C40 tungsten disilicide, substitutional Mo on the Si site, 1 in every 18 substituted by hybrid DFT (HSE06) (remark: doubtful: it includes the strain energy of another functional's geometry) -> substitution energy 2.88 eV
tetragonal ordered Cd0.2Zn0.8O (1 0 0) surface (#82), 3.7 Å slab by DFT (r2SCAN) -> surface energy 1.85 J/m2